First-principles data

Q: What does DFT-HSE06 give for Sr3Ca3HfSn5O18 (P21/m)?
A: The calculated electronic band gap is 4.4 eV.

Q: What does DFT-r2SCAN give for calciotantite (Ta₄CaO₁₁)?
A: The shear elastic modulus is 57 GPa and the modulus of elasticity is 155 GPa.

Q: What does ensemble Monte Carlo (on r²SCAN's valleys corrected by HSE06) give for In5Al4P9 (I-4m2) (bands: hse06, direction: slowest, kelvin: 300, field: 100, length: 50) (remark: with couplings borrowed from higher states)?
A: The longitudinal electron mobility for a field along the slowest transport direction, by Monte Carlo is 270 cm² V⁻¹ s⁻¹.

Task: estimate the DFT-r2SCAN result for ReB2-type manganese diboride (P6₃/mmc).
Answer: shear elastic modulus 239 GPa and modulus of elasticity 549 GPa